Calculated properties

With r²SCAN+rVV10, we obtain for rhombohedral Ag2ZrBr6 (R-3, no. 148) a density ρ of 5.12 g/cm³, an E_hull (compound itself excluded from the hull) of 6 meV per atom and a crystal binding energy relative to isolated atoms of 3.42 eV/atom. Calculations on cubic AgS (Fm-3m, no. 225) with r2SCAN meta-GGA yield a calculated energy band gap of 0.00 eV. With r2SCAN meta-GGA, we obtain for orthorhombic MgPtAu (Pnma, no. 62) a V/N of 16.2 Å³/atom. With DFT (PBEsol), we obtain for orthorhombic LaAu (Cmcm, no. 63) a formation energy per atom of -0.79 eV/atom. Calculations on orthorhombic Sr2Pt2Cd (Immm, no. 71) with DFT (PBE) yield a net magnetization of 0.00 μB/atom. Calculations on orthorhombic Sc2Zr3Pt3 (Cmcm, no. 63) with r2SCAN meta-GGA yield a density ρ of 9.99 g/cm³, an E_hull (compound itself excluded from the hull) of 58 meV per atom, a crystal binding energy relative to isolated atoms of 6.25 eV/atom and a total DOS at the Fermi energy of 1.18 per eV per atom. Calculations on the 3C polytype of SiC containing 10^16.5 Al dopant atoms/cm³ after growth at 1200 °C with anion share 1 with VASP (PBEsol with hybrid band edges) (remark: an upper limit) yield a log₁₀ of the concentration of compensating charges in cm⁻³ of 12. With r2SCAN meta-GGA, we obtain for cubic Pt2ZrAl (Fm-3m, no. 225) a density ρ of 12.56 g/cm³, an E_hull (compound itself excluded from the hull) of 187 meV per atom, a crystal binding energy relative to isolated atoms of 6.21 eV/atom and a total DOS at the Fermi energy of 0.53 per eV per atom. With DFT (PBE), we obtain for trigonal RbPa2As3 (P-3m1, no. 164) a calculated energy band gap of 0.00 eV. Calculations on Lu3InC (Pm-3m) with r2SCAN meta-GGA yield a V/N of 21.5 Å³/atom. With r²SCAN+rVV10, we obtain for CuZn3Po4 (P-43m) a formation energy per atom of -0.14 eV/atom. With HSE06, with the vacuum from r²SCAN+rVV10, we obtain for orthorhombic CuZn2TeI3 (010) (Pmm2, no. 25) a HSE06 ionisation potential (IP) of 6.09 eV and a hybrid-functional (HSE06) electron affinity at the most stable facet of 4.22 eV. With r2SCAN meta-GGA, we obtain for tetragonal B4AsP3 (I-42m, no. 121) a bulk modulus B0 of 162 GPa. With r2SCAN meta-GGA, we obtain for rhombohedral YPt6B2 (R-3m, no. 166) a net magnetization of 0.00 μB/atom. Calculations on rhombohedral MgNiF6 (R-3, no. 148) with r2SCAN meta-GGA yield a net magnetization of 0.00 μB/atom. Calculations on monoclinic AcThB2C2 (C2/m, no. 12) with r2SCAN meta-GGA yield an E_hull (compound itself excluded from the hull) of 37 meV per atom and a total DOS at the Fermi energy of 0.31 per eV per atom. Calculations on tetragonal CsRb2BN2 (101) (I4/mmm, no. 139) with r²SCAN+rVV10 yield a γ_surf of 0.31 J/m^2. With VASP (PBEsol with hybrid band edges), we obtain for B-doped diamond (C) with N_B = 10^20.37 cm⁻³ and T_growth = 1700 °C a log10 of the hole concentration in cm⁻³ of 19.10, a solid solubility as log10(atoms/cm³) of 19.76 and a dopant chemical potential relative to saturation of 0.462 eV. With r²SCAN+rVV10, we obtain for orthorhombic BeInF3 (Pbcm, no. 57) a density ρ of 4.31 g/cm³ and a crystal binding energy relative to isolated atoms of 4.65 eV/atom. With the study of a defect (r²SCAN+rVV10, against HSE06's band edges), we obtain for H in an interstitial position (H(i)) in orthorhombic LiCu2I3 (Imm2, no. 44) a formation energy of the defect with the Fermi level at mid-gap, under growth conditions that favour it of 1.00 eV. Calculations on tetragonal PrScPt (I4/mmm, no. 139) (spin-paired calculation) with r2SCAN meta-GGA (remark: 4f levels left out) yield a calculated energy band gap of 0.00 eV. With VASP (PBEsol with hybrid band edges), we obtain for 10^18.5 cm⁻³ Tl-doped SnSe from growth at 250 °C and anion share 1 a log10 of the hole concentration in cm⁻³ of 18.50. With our DFT code (PBE), we obtain for Pt/Ru(0001) at 400 °C and 10000 Pa an energy change of the most favourable swap with the second atomic layer of 0.61 eV, an activation energy of the reaction between O and H atoms of 0.67 eV, an activation energy for OH + H of 0.28 eV and a log₁₀ of the cleaning time t_clean in s of -6.54. Calculations on GaN (3C polytype, 10 µm layer, dopant conc. 7E+15 cm⁻³) with VASP (mBJ) yield an electron drift velocity under breakdown conditions of 0.965 10⁷ cm/s and a hole ionisation threshold energy of 4.04 eV.